| Compound | System | Method | C 2p weight in the hole orbital created by vertical ionization [%] | RMS radius of the orbital vacated by vertical ionization [Å] |
|---|---|---|---|---|
| gaseous NbPhF4 | name: tetrafluoro(phenyl)niobium | ωB97M-V//ωB97X-D3(BJ) | 98 | 1.8 |